First-principles data

rhombohedral MnFe₂Ge (R3̄m), +1.5% biaxial strain in the (0001) plane by GGA-PBE (remark: doubtful) → strain perpendicular to the (0001) plane -0.812 %
rhombohedral bismuth(III) telluride (Bi₂Te₃) (R3̄m), -1.2% biaxial strain in the (0001) plane by PBE+D3(BJ) → strain perpendicular to the (0001) plane 1.272 %
hexagonal ordered GaSe₀.₅S₀.₅ (P6₃mc), +0.75% biaxial strain in the (0001) plane by PBE+D3(BJ) → strain perpendicular to the (0001) plane -0.377 %
Ti2Sn (P63/mmc), -1% biaxial strain in the (0001) plane by GGA-PBEsol → strain perpendicular to the (0001) plane 0.354 %
hexagonal MnRuAs (P6̄2m), +3% biaxial strain in the (0001) plane by GGA-PBEsol → strain perpendicular to the (0001) plane -4.020 %
trigonal lanthanum gadolinium oxide (LaGdO₃) (P3m1), -2% biaxial strain in the (0001) plane by GGA-PBE → strain perpendicular to the (0001) plane 2.281 %
trigonal Pt₃SeS₅ (P3m1), -1.5% biaxial strain in the (0001) plane by rev-vdW-DF2 → strain perpendicular to the (0001) plane 3.437 %
wurtzite silicon carbide, -0.75% biaxial strain in the (0001) plane by r²SCAN → strain perpendicular to the (0001) plane 0.131 %
trigonal ordered AlP₀.₅As₀.₅ (P3m1), -1% biaxial strain in the (0001) plane by DFT-LDA → strain perpendicular to the (0001) plane 0.557 %
hexagonal titanium aluminide (TiAl) (P6̄m2), +2% biaxial strain in the (0001) plane by GGA-PBE → strain perpendicular to the (0001) plane -1.274 %
trigonal NbMo₂ReS₈ (P3m1), +1.5% biaxial strain in the (0001) plane by rev-vdW-DF2 → strain perpendicular to the (0001) plane -0.420 %
rhombohedral ordered Sc₀.₈Al₀.₂N (R3̄m), -1.2% biaxial strain in the (0001) plane by GGA-PBE → strain perpendicular to the (0001) plane 0.470 %
Hf3Zr2N5 (R-3m), -1.5% biaxial strain in the (0001) plane by GGA-PBEsol → strain perpendicular to the (0001) plane 1.319 %
hexagonal LaPd₂ (P6/mmm), -1% biaxial strain in the (0001) plane by GGA-PBEsol → strain perpendicular to the (0001) plane 1.611 %
trigonal TaNbS₃Se (P3m1), -0.8% biaxial strain in the (0001) plane by PBE+D3(BJ) → strain perpendicular to the (0001) plane 0.219 %
CuPt-type In₀.₅Ga₀.₅As, -1.5% biaxial strain in the (0001) plane by GGA-PBEsol → strain perpendicular to the (0001) plane 0.870 %
rhombohedral YGaAl₂O₆ (R32), +3% biaxial strain in the (0001) plane by GGA-PBE → strain perpendicular to the (0001) plane -2.049 %
trigonal TiMoN₂ (P3m1), -1% biaxial strain in the (0001) plane by GGA-PBE → strain perpendicular to the (0001) plane 0.494 %
YCo5 (P6/mmm), +1.5% biaxial strain in the (0001) plane by GGA-PBEsol → strain perpendicular to the (0001) plane -1.226 %
wurtzite beryllium telluride (P6₃mc), -0.75% biaxial strain in the (0001) plane by GGA-PBEsol → strain perpendicular to the (0001) plane 0.254 %
trigonal Hf₃W₃Zr₂C₄ (P3m1), +2.4% biaxial strain in the (0001) plane by GGA-PBEsol → strain perpendicular to the (0001) plane -1.539 %
trigonal Hg₃Zn₃SeTe₅ (P3m1), +1.5% biaxial strain in the (0001) plane by r²SCAN → strain perpendicular to the (0001) plane -0.954 %
trigonal InGaNSb (P3m1), -0.5% biaxial strain in the (0001) plane by GGA-PBEsol → strain perpendicular to the (0001) plane 0.383 %
InGaSeTe (R3m), +1.5% biaxial strain in the (0001) plane by PBE+D3(BJ) → strain perpendicular to the (0001) plane -1.084 %
CaNi4O8 (R-3m), -2.4% biaxial strain in the (0001) plane by GGA-PBE → strain perpendicular to the (0001) plane 1.634 %
alpha-germanium monotelluride, -1.5% biaxial strain in the (0001) plane by GGA-PBEsol → strain perpendicular to the (0001) plane 1.412 %
trigonal ordered Mg₀.₂₅Zn₀.₇₅O (P3m1), -0.5% biaxial strain in the (0001) plane by r²SCAN → strain perpendicular to the (0001) plane 0.511 %
trigonal ReMoS₂Te₂ (P3m1), +0.8% biaxial strain in the (0001) plane by PBE+D3(BJ) → strain perpendicular to the (0001) plane -0.544 %
trigonal Hf₂ZrTiSe₈ (P3̄m1), +2.4% biaxial strain in the (0001) plane by r2SCAN+D3(BJ) → strain perpendicular to the (0001) plane -1.175 %
YLaCl6 (P-6), +3% biaxial strain in the (0001) plane by r²SCAN → strain perpendicular to the (0001) plane -2.834 %
trigonal K₂NaCl₃ (P3̄m1), +0.75% biaxial strain in the (0001) plane by GGA-PBEsol → strain perpendicular to the (0001) plane -0.702 %
Cd3B2Sn3C2 (P-6m2), +1.6% biaxial strain in the (0001) plane by GGA-PBE → strain perpendicular to the (0001) plane -1.319 %